{"formula": "underdense amorphous InGaZnO4 of density 5.24 g/cm³", "case": "O atom (neighbours Ga at 1.77 Å (which has 4 O), Zn at 1.96 Å (4 O), Zn at 1.97 Å (4 O); 2.96 Å from the defect) at an O vacancy holding one H (charge +1; as H on metal; the missing O was bonded to 2 Ga and 1 Zn; nearest metals Ga at 1.8 Å, Zn at 2.0 Å, Ga at 2.7 Å, Zn at 3.1 Å and Zn at 3.6 Å)", "xc": "r2SCAN ΔSCF", "remark": "not checked against measurements; a learned potential made the glass; without the cell's charged background, about 0.2 eV higher per unit of positive charge", "O 1s binding energy relative to the average for oxygen in the defect-free film [eV]": 0.29}